HfZrO₄ [Pc], C_O-Sr_Hf, polar orthorhombic phase, Hf and Zr in alternate (001) planes, charge +1, spin 1/2, on the O site with 2 Hf and 2 Zr at a mean 2.19 Å, about C1 symmetry, nucleus: C with 2 O at 1.38 to 1.39 Å, 1 Zr at 2.28 Å and 2 Hf at 2.36 to 2.75 Å, part of the defect and with the most spin by HSE06 (remark: this charge is never the stable one) -> principal ¹³C hyperfine coupling constant of smallest magnitude 9.69 MHz, principal ¹³C hyperfine coupling constant of intermediate magnitude 13.2 MHz, principal ¹³C hyperfine coupling constant of largest magnitude 199 MHz, part of the ¹³C hyperfine constant a_iso due to core-electron spin polarization -70.3 MHz
4H-SiC, C_Si-N_C, 4H polytype, charge 0, spin 1/2, on the hexagonal site of C and the quasi-cubic site of Si, about Cs symmetry, nucleus: C with 3 C at 1.57 Å, part of the defect and with the most spin by HSE06 -> principal ¹³C hyperfine coupling constant of smallest magnitude 46.8 MHz, principal ¹³C hyperfine coupling constant of intermediate magnitude 46.8 MHz, principal ¹³C hyperfine coupling constant of largest magnitude 233 MHz, part of the ¹³C hyperfine constant a_iso due to core-electron spin polarization -75.4 MHz
diamond (C), Be_C-Cᵢ, charge -1, spin 1/2, about C1 symmetry, nucleus: C with 3 C at 1.51 to 1.53 Å and 1 Be at 1.65 Å, 2.25 Å from the atom with the most spin by HSE06 (remark: this charge is never the stable one) -> principal ¹³C hyperfine coupling constant of smallest magnitude 49.0 MHz, principal ¹³C hyperfine coupling constant of intermediate magnitude 50.1 MHz, principal ¹³C hyperfine coupling constant of largest magnitude 70.3 MHz, part of the ¹³C hyperfine constant a_iso due to core-electron spin polarization -6.49 MHz
monoclinic HfO₂ [P2₁/c], C_O-Liᵢ, charge 0, spin 1/2, on the O site with 4 Hf at a mean 2.20 Å, about C1 symmetry, nucleus: C with 1 Li at 2.09 Å and 4 Hf at 2.17 to 2.31 Å, part of the defect and with the most spin by HSE06 -> principal ¹³C hyperfine coupling constant of smallest magnitude -27.7 MHz, principal ¹³C hyperfine coupling constant of intermediate magnitude -28.8 MHz, principal ¹³C hyperfine coupling constant of largest magnitude 147 MHz, part of the ¹³C hyperfine constant a_iso due to core-electron spin polarization -67.2 MHz
BN [F4̄3m], C_B-Vac_B, charge 0, spin 1, about Cs symmetry, nucleus: C with 4 N at 1.40 to 1.53 Å, part of the defect, 4.04 Å from the atom with the most spin by HSE06 -> principal ¹³C hyperfine coupling constant of smallest magnitude -0.46 MHz, principal ¹³C hyperfine coupling constant of intermediate magnitude -0.58 MHz, principal ¹³C hyperfine coupling constant of largest magnitude 0.64 MHz, part of the ¹³C hyperfine constant a_iso due to core-electron spin polarization 0.00 MHz
wurtzite AlN [P6₃mc], C_N-Li_Al, charge 0, spin 1/2, about Cs symmetry, nucleus: C with 1 N at 1.55 Å and 4 Al at 1.90 to 2.27 Å, part of the defect and with the most spin by HSE06 (remark: this charge is never the stable one) -> principal ¹³C hyperfine coupling constant of smallest magnitude -5.03 MHz, principal ¹³C hyperfine coupling constant of intermediate magnitude -7.69 MHz, principal ¹³C hyperfine coupling constant of largest magnitude 159 MHz, part of the ¹³C hyperfine constant a_iso due to core-electron spin polarization -63.0 MHz